Simulation summary

At the HSE06 level, AlBP2 in P-4m2 (+1% biaxial strain in the (001) plane) shows a calculated band gap E_g of 1.55 eV.
According to PBEsol, ZrHgSe2 in R-3m has a shear modulus (VRH average) of 16.19 GPa, a polycrystalline Young's modulus (Hill) of 39.49 GPa, an elastic tensor component C11 of 81.79 GPa, an elastic tensor component C12 of 16.51 GPa, an elastic tensor component C13 of 6.18 GPa and an elastic tensor component C33 of 25.53 GPa.
At the HSE06 level, SrCdSn in P6_3mc shows an average volume per atom of 29.3 A^3/atom.
At the r2SCAN+D3(BJ) level, SrCa in R-3m shows a mean density of states in a window of roughly ±0.2 eV centred on E_F of 1.257 states/eV per atom and a ⟨v_F⟩ of 3.656 10⁵ m/s.
At the LAK level, LaAgPdIn in R3m (remark: doubtful: it includes the strain energy of another functional's geometry) shows an E_f of -0.52 eV per atom.
At the r²SCAN level, LaAg3Zn2 in P6/mmm (on the lattice of LaPt3Zn2) shows an out-of-plane (c-axis) ρλ product of 7.638 10⁻¹⁶ Ω m².
At the PBEsol level, Zn2AsBr in I-42d shows a direction-averaged hole mass m_h (harmonic mean) of 0.675 mₑ, a shear modulus (VRH average) of 16.61 GPa, a polycrystalline Young's modulus (Hill) of 44.12 GPa, an elastic tensor component C11 of 53.39 GPa, an elastic tensor component C12 of 37.15 GPa and an elastic tensor component C13 of 34.93 GPa.
At the r²SCAN level, MoP2 in C2/m (under an applied pressure of 6 GPa) shows a mean density of states in a window of roughly ±0.2 eV centred on E_F of 0.200 states/eV per atom.
According to PBEsol, SrPbF6 in Fm-3m (at the lattice parameters of SrThF6) has a lowest optical-branch frequency at the BZ center (negative for an imaginary mode) of 73.60 1/cm, a direction-averaged optical dielectric constant of 1.962, a long-wavelength refractive index n_∞ averaged over polarisation directions of 1.401 and a refractive index difference n_e − n_o of 0.000.
According to PBEsol, Ba2AgP in R-3m has an average volume per atom of 36.6 A^3/atom.
At the PET-OMAD-S (machine-learned potential) level, CuTl3Sb2Te2 in P-4m2 (on the lattice of CuIn3Sb2Te2) (remark: without LO-TO splitting) shows a highest Γ-point phonon frequency of 190 1/cm.
According to PBEsol, Ga5B3Sb8 in R3m has a mean density of states in a window of roughly ±0.4 eV centred on E_F of 0.082 states/eV per atom, a shear modulus (VRH average) of 38.96 GPa, a polycrystalline Young's modulus (Hill) of 97.10 GPa, an elastic tensor component C11 of 114.1 GPa, an elastic tensor component C12 of 36.99 GPa and an elastic tensor component C13 of 32.27 GPa.